{"compound": "trigonal Hf2Mo3VC6", "space_group": "P3m1", "system": "same cell size and shape as Hf2Ta3VC6", "method": "AM05", "density of states within about 0.4 eV of the Fermi level [states/eV per atom]": 0.481}
{"compound": "orthorhombic Mg4NiRh", "space_group": "Cmmm", "system": "(010) in-plane biaxial strain of -3%, no out-of-plane cell relaxation", "method": "r2SCAN", "mean distance to the nearest neighbour [Å]": 2.582, "shortest distance from Rh to its first shell of neighbours [Å]": 2.588, "longest distance from Rh to its first shell of neighbours [Å]": 2.629}